compound  symmetry  system  functional  mean atomic volume [A^3/atom]
trigonal AlTi2N3  P-3m1  at 8 gigapascals  r²SCAN  9